low quartz (SiO2), vanadium incorporated on the silicon sublattice, charge 0, spin 1/2, about C2 symmetry, nucleus: O with 1 Si at 1.61 Å and 1 V at 1.77 Å, 1.77 Å from the atom with the most spin, mean of 2 alike / HSE06 / ¹⁷O principal hyperfine coupling constant (smallest in magnitude): -7.75 MHz / ¹⁷O principal hyperfine coupling constant (middle by magnitude): 8.24 MHz / largest-magnitude principal value of the ¹⁷O hyperfine tensor: 13.7 MHz / core contribution to the ¹⁷O Fermi contact term: 1.64 MHz
monoclinic HfO2, H_i–Sn_Hf, charge 0, spin 1/2, about C1 symmetry, nucleus: O with 2 Hf at 2.02 to 2.10 Å and 1 Sn at 2.05 Å, 2.05 Å from the atom with the most spin / HSE06 (remark: this charge is never the stable one) / ¹⁷O principal hyperfine coupling constant (smallest in magnitude): -59.9 MHz / ¹⁷O principal hyperfine coupling constant (middle by magnitude): -60.1 MHz / largest-magnitude principal value of the ¹⁷O hyperfine tensor: -92.3 MHz / core contribution to the ¹⁷O Fermi contact term: 7.91 MHz